gas-phase oxidative addition Cu(hfac) + CH3CH2I → Cu(C2H5)(hfac)I, hfac: hexafluoroacetylacetonate; ωB97X-D3(BJ) (remark: a species has a lower, rearranged form); Hirshfeld partial charge on Cu in the reaction product: 0.49 e